Q: What does rev-vdW-DF2 give for the reaction SiN* → N* + Si* on Rh(211)?
A: The N-Si bond length in the transition state (breaking bond) is 2.73 Å, the modulus of the imaginary harmonic frequency of the transition structure on a rigid slab is 172 cm-1, the Q_ads^TS (Bader, net) is 0.12 e and the change in forward activation energy on including zero-point energy is -0.03 eV.

Q: What does rev-vdW-DF2 give for N(CH3)2* + SiH2* formation from SiH2N(CH3)2* on the (210) plane of HfSi with a terminating Si layer (unit cell edges b < c < a)?
A: The N-Si bond length in the transition state (breaking bond) is 2.88 Å, the modulus of the imaginary harmonic frequency of the transition structure on a rigid slab is 17 cm-1, the Q_ads^TS (Bader, net) is -0.88 e and the change in forward activation energy on including zero-point energy is -0.08 eV.

Q: What does rev-vdW-DF2 give for splitting of SiClN(CH3)2* into N(CH3)2* + SiCl* on the mixed cobalt/silicon-terminated CoSi(100) surface?
A: The N-Si bond length in the transition state (breaking bond) is 2.68 Å, the modulus of the imaginary harmonic frequency of the transition structure on a rigid slab is 225 cm-1, the Q_ads^TS (Bader, net) is -0.50 e and the change in forward activation energy on including zero-point energy is -0.05 eV.

Q: What does rev-vdW-DF2 give for the elementary step SiBr3N(CH3)2* + * → N(CH3)2* + SiBr3* on tetragonal WSi2(112) with Si termination (remark: the saddle is mainly another motion than the bond's breaking; further bonds break past the saddle)?
A: The N-Si bond length in the transition state (breaking bond) is 1.98 Å, the modulus of the imaginary harmonic frequency of the transition structure on a rigid slab is 91 cm-1, the Q_ads^TS (Bader, net) is -0.62 e and the change in forward activation energy on including zero-point energy is -0.04 eV.

Q: What does rev-vdW-DF2 give for the reaction SiH2N(CH3)2* → N(CH3)2* + SiH2* on Si/Ti-terminated C54-TiSi2(131) (axes a < b < c)?
A: The N-Si bond length in the transition state (breaking bond) is 2.43 Å, the modulus of the imaginary harmonic frequency of the transition structure on a rigid slab is 159 cm-1, the Q_ads^TS (Bader, net) is -0.52 e and the change in forward activation energy on including zero-point energy is -0.05 eV.

Q: What does rev-vdW-DF2 give for *SiI2N(C(CH3)(NCH3))(CH3) dissociation to *Me-amd + *SiI2 on the Si termination of IrSi(011) (unit cell with b < a < c) (Me-amd: N,N'-dimethylacetamidinate)?
A: The N-Si bond length in the transition state (breaking bond) is 2.12 Å, the modulus of the imaginary harmonic frequency of the transition structure on a rigid slab is 30 cm-1, the Q_ads^TS (Bader, net) is -0.10 e and the change in forward activation energy on including zero-point energy is -0.01 eV.

Task: estimate the rev-vdW-DF2 result for SiBr2N(CH3)2(a) → N(CH3)2(a) + SiBr2(a) at the Si-terminated NbSi2(10-12) surface.
Answer: N-Si bond length in the transition state (breaking bond) 3.00 Å, modulus of the imaginary harmonic frequency of the transition structure on a rigid slab 35 cm-1, Q_ads^TS (Bader, net) -0.90 e and change in forward activation energy on including zero-point energy -0.05 eV

Task: estimate the rev-vdW-DF2 result for the reaction SiN(C(CH3)(NCH(CH3)2))(CH(CH3)2)* → iPr-amd* + Si* on Co(0001) (iPr-amd: N,N'-diisopropylacetamidinate) (remark: the barrier may be far too high, as the path may not begin at the reactant's lowest pose).
Answer: N-Si bond length in the transition state (breaking bond) 2.56 Å, modulus of the imaginary harmonic frequency of the transition structure on a rigid slab 127 cm-1, Q_ads^TS (Bader, net) -0.05 e and change in forward activation energy on including zero-point energy -0.07 eV